{"compound": "individual Ta adatom at the Rh(111) B-step with triangular microfacets", "method": "RPBE", "remark": "the adatom is metastable, as it's lower once it enters or rearranges the surface", "energy at the step's foot relative to the terrace [eV]": -0.829}
{"compound": "orthorhombic (Pca2_1) ZrO₂(111) ferroelectric capacitor with Ru(0001) electrodes at zero bias", "system": "6 cation planes thick, hcp Ru strained to fit the film, abrupt single-domain model, polarization counted from cubic fluorite, polarized from bottom to top, with one O vacancy just under cation plane 2 from the bottom (by its place in the cubic fluorite), on a site that is fourfold in the bulk, one per 46 Å², neutral cell, planes counted from the interface that the polarization points away from", "method": "r2SCAN+rVV10", "remark": "not checked against measurements; the defect may be spread over several sites", "density of states at the Fermi level in cation plane 1 [per eV per cation]": 0.12, "density of states at the Fermi level in cation plane 2 [per eV per cation]": 0.0056, "density of states at the Fermi level in cation plane 3 [per eV per cation]": 0.00024, "density of states at the Fermi level in cation plane 4 [per eV per cation]": 0.00031, "density of states at the Fermi level in cation plane 5 [per eV per cation]": 0.0055, "density of states at the Fermi level in cation plane 6 [per eV per cation]": 0.11}
{"compound": "Si2N2O", "space_group": "Cmc21", "system": "Fe on Si's site, net spin 3 μB at charge +1 and 4 μB at charge 0", "method": "DD-r2SCAN", "remark": "the spin is unsure; such barriers missed their lab check, and real ones can be far lower", "Marcus capture barrier (hole capture at charge 0) [eV]": 0.00}
{"compound": "zinc oxide (ZnO)", "system": "substitutional B impurity at the O site, q = +3, B relaxed into a vacancy–B_i-like complex, phonon–electron scattering omitted, n_def = 1 × 10^20 cm^-3, directional avg.", "method": "PBEsol (partly with r2SCAN force constants) + T-matrix and Boltzmann transport", "remark": "the same calculation in r2SCAN missed its lab check on dopants that give free carriers; the defect's scattering is probably a little low; from a small supercell, whose images affect the defect strongly; the force constants are rough", "lattice thermal conductivity at 200 K [W/(m K)]": 24.4, "lattice thermal conductivity at 400 K [W/(m K)]": 14.8, "lattice thermal conductivity at 600 K [W/(m K)]": 10.7}
{"compound": "GaN(000-1) with adsorbed H", "system": "reaction AlCl3(g) + H* → AlCl2* + HCl(g) (exchange with a surface group; the molecule's Cl atom bonds to the surface group's H atom, and the rest of the molecule stays on the surface) at a surface N atom, H on 3 of every 4 surface atoms, 1.05 nm² slab cell", "method": "ωB97M-V//r2SCAN+rVV10", "remark": "not checked against measurements", "adsorption energy before reaction (negative if bound) [eV]": -3.63, "reaction energy (from the separated reactants to the separated products) [eV]": -0.55}
{"compound": "Cl on O's site in amorphous Ga-Zn oxide (Ga:Zn = 1:2)", "system": "charge -1, as a chloride ion, with two electrons trapped near it, with Cl bonded to Zn at 2.39 Å, Ga at 2.43 Å", "method": "r2SCAN", "remark": "a learned potential made the glass; in a larger cell the conduction band may take its electrons", "highest harmonic wavenumber of the defect's atoms, with the host held [cm-1]": 258, "Bader charge of that Cl [e]": -0.68}
{"compound": "bare Ta(110)", "system": "Si atom (bonded to 4 Ta of the surface) of reacted Si2Cl6 (split into ClSi (on Ta), 5 × Cl (on Ta) and Si (on Ta)), coverage 0.81 per nm²", "method": "RPBE ΔSCF on r2SCAN+rVV10 geometries", "remark": "its lab check passed, but had no case like this; other products may be lower", "core-level Si 2p3/2 binding energy (from the Fermi level, calibrated to one measured line) [eV]": 97.92}
{"compound": "aluminum nitride (AlN)", "system": "pair made of a substitutional Y impurity at the Al site and a N self-interstitial, charge +2, spin 1/2, about C1 symmetry, nucleus: N with 1 N at 1.19 Å, 1 Al at 1.88 Å and 1 Y at 2.35 Å, part of the defect and with the most spin", "method": "r2SCAN on HSE06 geometries", "remark": "in a test radical the isotropic part was over 25% off the all-electron value", "isotropic ¹⁴N hyperfine coupling a [MHz]": 27.1, "axial ¹⁴N hyperfine coupling b (A∥ = a + 2b) [MHz]": 29.7}
{"compound": "splitting of surface-bound Ta(HCl)NCl₃ into surface-bound TaNCl₃ and HCl on the nitrogen-terminated (10-11) face of the epsilon phase of TaN", "method": "rev-vdW-DF2", "remark": "a reactant or product has no intact minimum", "Ta-Cl distance in the transition state (breaking bond) [Å]": 3.38, "magnitude of the transition state's imaginary frequency (rigid slab) [cm-1]": 36, "net Bader charge on the adsorbate in the transition state [e]": -1.21, "zero-point correction to the forward barrier [eV]": 0.00}
{"compound": "H-terminated Si₀.₅Ge₀.₅(100)-(2×1), one H per dimer atom, with Cl replacing H at 4.9 nm⁻²", "system": "recoil ejection of SiCl from the surface, 1.22 nm² cell, 0 K, initial velocity along the outward normal given to the whole SiCl unit, which is anchored by 3 Si-Ge bonds and whose Si sits 2.03 Å below the top atom", "method": "r2SCAN", "remark": "not checked against measurements", "frozen-atom removal energy (to take neutral SiCl far away with every atom frozen) [eV]": 5.79}
{"compound": "gaseous nPrNH2", "system": "name: propylamine", "method": "binary-encounter-Bethe (BEB) theory on G0W0 levels//ωB97X-D3(BJ)", "remark": "not checked against measurements", "total electron-impact ionization cross section at 10 eV [Å²]": 0.0524, "total electron-impact ionization cross section at 12 eV [Å²]": 0.295, "total electron-impact ionization cross section at 15 eV [Å²]": 1.31, "total electron-impact ionization cross section at 20 eV [Å²]": 3.84, "total electron-impact ionization cross section at 30 eV [Å²]": 7.72, "total electron-impact ionization cross section at 50 eV [Å²]": 10.9}
{"compound": "silicon (Si)", "system": "pair made of substitutional S and substitutional Sn, global-minimum configuration found for each charge state", "method": "HSE06", "transition level above valence band (+2/+1) [eV]": 0.59, "pressure coefficient of the transition level's height above the valence band (+2/+1) [meV/GPa]": -3, "pressure coefficient of the transition level's depth below the conduction band (+2/+1) [meV/GPa]": -14}
{"compound": "surface step Ir(acac)3* → Ir(CH₃C(O)CC(CH₃)O)(acac)2* + H* on a slab of Ir(211) carrying 5.5 preadsorbed O atoms per nm²", "system": "1.82 nm² cell, acac: acetylacetonate", "method": "harmonic transition-state theory on RPBE//rev-vdW-DF2", "remark": "the layer rearranges into a higher form than its reference, and a lower one may exist; the search may have missed a lower arrangement of the layer; may be too fast, as any rise to the separated fragments isn't counted; the reactant is unbound in this method, so this means little", "log10 of the forward rate constant in s⁻¹ (200 °C)": 2.3, "log10 of the forward rate constant in s⁻¹ (300 °C)": 4.2, "log10 of the forward rate constant in s⁻¹ (400 °C)": 5.6}
{"compound": "Ge(100)-(2×1) slab with one OH at the same end of every dimer in a row and one H at the opposite end", "system": "Hf atom (in C8H25HfN4; bonded to 4 N, and to 2 O of the surface) of reacted Hf(NMe2)4 (turned into C8H26HfN4O (with H2O from the slab, on Ge and O)), surface concentration Γ = 0.78 nm⁻²", "method": "PBEsol ΔSCF on r2SCAN+rVV10 geometries", "remark": "not checked against measurements; other products may be lower; less sure for a transition metal in a compound", "core-level Hf 4f7/2 binding-energy shift (relative to Hf bonded to 4 N in gaseous Hf(NMe2)4) [eV]": -0.30}
{"compound": "a-In–Ga–Zn–O with cation ratio In:Ga:Zn = 3:1:1", "system": "In atom (bonded to 6 O; 3.30 Å from the defect) at an O vacancy with one H 2.9 Å away (charge -1; as H on metal; the missing O was bonded to 2 In, 1 Ga and 1 Zn; the metals nearest to the vacant site are Ga at 1.4 Å, In at 2.0 Å, In at 2.2 Å, Zn at 2.4 Å and Ga at 3.2 Å)", "method": "r2SCAN", "remark": "not checked against measurements; a learned potential made the glass; the structure isn't a minimum in HSE06; it may ionize in a larger cell; metals trap two of the electrons, and in HSE06 such forms are almost never as stable as charge +1; without the cell's charged background, about 0.2 eV higher per unit of positive charge; with the core hole its sign may differ", "initial-state In 1s binding-energy shift (relative to its element's mean in the defect-free film) [eV]": -0.43, "initial-state In 1s binding-energy shift (relative to the same atom without the defect) [eV]": -0.07}
{"compound": "tetragonal zirconium silicate (ZrSiO₄)", "space_group": "I4₁/amd, #141", "system": "pair made of a substitutional F impurity at the O site and an O vacancy, charge -2, spin 1/2, about Cs symmetry, nucleus: Si with 4 O at 1.63 to 1.67 Å, 2.8 Å from the atom with the most spin", "method": "r2SCAN on HSE06 geometries", "net spin on the atom (in its Voronoi cell) [electrons]": -0.009}